DFT-PBE gives a neutral Si interstitial in LaYSi [I4/mmm] (30-atom cell, from the pure elements) (remark: doubtful: it includes the strain energy of another functional's geometry) a defect formation energy of 0.40 eV.
DFT-PBE predicts that a neutral magnesium-on-zinc antisite (MgZn) in Mg₂ZnO₃ [I4/mmm] (+0.75% biaxial (001) strain, 30-atom supercell, elemental reference states) (remark: doubtful: it includes the strain energy of another functional's geometry) has a defect formation energy of -2.71 eV.
vdW-DF-cx gives a neutral B vacancy (site 3 of 3) in GaB5As6 [Pmm2] (24-atom cell, from the pure elements) (remark: doubtful: it includes the strain energy of another functional's geometry) a defect formation energy of 2.04 eV.
RPBE predicts that a neutral silicon-on-platinum antisite (SiPt) in ZrPtSi [Pnma] (24-atom cell, chemical potentials of the pure elements) (remark: doubtful: it includes the strain energy of another functional's geometry) has a defect formation energy of 2.14 eV.
DFT-r2SCAN predicts that a neutral O vacancy (next to 2 Sn) in Ba2ZrSnO6 [P4/mmm] (30-atom cell, from the pure elements) has a defect formation energy of 4.98 eV.
DFT-PBEsol gives a neutral Mg interstitial in Ba4Mg2In2Si3Ge [Fmm2] (24-atom cell, from the pure elements) a defect formation energy of 0.11 eV.
DFT-PBEsol gives a neutral P-on-Sb antisite in In3NPSb [P3m1] (24-atom cell, from the pure elements) a defect formation energy of -0.59 eV.
DFT (LDA) gives a neutral C-on-Si antisite in 3C-SiC [F-43m] (54-atom cell, Si-rich) (remark: doubtful: it includes the strain energy of another functional's geometry) a defect formation energy of 4.40 eV.
DFT-PBE gives a neutral Te interstitial in CdHgZnTe3 [Imm2] (30-atom cell, from the pure elements) a defect formation energy of 1.54 eV.
PET-OMat-S (machine-learned potential) gives a neutral germanium self-interstitial (Geᵢ) in Ca₃Al₂Ge₂ [Immm] (35-atom cell, chemical potentials of the pure elements) a defect formation energy of 1.01 eV.
DFT-r2SCAN predicts that a neutral boron interstitial (Bᵢ) in ThNi₂ [Fd3̄m] (Th-rich limit, 24-atom supercell) has a defect formation energy of 0.25 eV.
PET-MAD-S 1.6 (machine-learned potential) predicts that the neutral tellurium vacancy (VTe) (site 3 of 5) in ordered AsSbSe₀.₅Te₂.₅ [Cm] (30-atom cell, chemical potentials of the pure elements) has a defect formation energy of 1.42 eV.
DFT-PBE gives a neutral Mn vacancy in MnGa4 [Im-3m] (30-atom cell, Mn-rich) a defect formation energy of 2.27 eV.
MS2 predicts that a neutral aluminum-on-ruthenium antisite (AlRu) in B2 ruthenium aluminide [Pm3̄m] (Al-rich limit, 32-atom supercell) (remark: doubtful: it includes the strain energy of another functional's geometry) has a defect formation energy of -1.23 eV.
MS2 predicts that a neutral Pt vacancy in RuPt2 [Immm] (27-atom cell, Pt-rich) (remark: doubtful: it includes the strain energy of another functional's geometry) has a defect formation energy of 2.13 eV.
PBE+D3(BJ) gives a neutral bismuth self-interstitial (Biᵢ) in ordered BiBr₀.₅I₂.₅ [Cm] (24-atom cell, chemical potentials of the pure elements) a defect formation energy of 1.45 eV.
rVV10 predicts that the neutral tellurium vacancy (VTe) (site 1 of 7) in ordered W₀.₂₅Mo₀.₇₅Se₀.₂₅Te₁.₇₅ [P3m1] (36-atom cell, chemical potentials of the pure elements) has a defect formation energy of 1.89 eV.
DFT (LDA) gives the neutral zirconium vacancy (VZr) in TiP-type zirconium monoarsenide [P6₃/mmc] (As-rich limit, 32-atom supercell) (remark: doubtful: it includes the strain energy of another functional's geometry) a defect formation energy of 1.05 eV.
DFT-r2SCAN gives the neutral platinum vacancy (VPt) (6-fold site) in NiPt₃Si₄ [I4mm] (32-atom cell, chemical potentials of the pure elements) (remark: doubtful: it includes the strain energy of another functional's geometry) a defect formation energy of 2.45 eV.
MACE-MPA-0 (machine-learned potential) gives a neutral O interstitial in K [Fm-3m] (27-atom cell, from the pure elements) a defect formation energy of -3.34 eV.
r2SCAN+rVV10 predicts that a neutral mercury self-interstitial (Hgᵢ) in Mg₂Hg [Pnma] (Mg-rich limit, 24-atom supercell) (remark: doubtful: it includes the strain energy of another functional's geometry) has a defect formation energy of 2.26 eV.
r2SCAN+D4 gives the neutral zinc vacancy (VZn) (next to 4 S) in ordered Cd₀.₄Zn₀.₆S₀.₈Se₀.₂ [R3m] (40-atom cell, chemical potentials of the pure elements) a defect formation energy of 4.40 eV.
r2SCAN+rVV10 predicts that the neutral tellurium vacancy (VTe) (next to 3 Mo) in ordered W₀.₅Mo₀.₅SeTe [P3m1] (24-atom cell, chemical potentials of the pure elements) has a defect formation energy of 2.60 eV.
DFT (LDA) gives a neutral C vacancy in Ti2CN [R-3m] (28-atom cell, from the pure elements) a defect formation energy of 0.80 eV.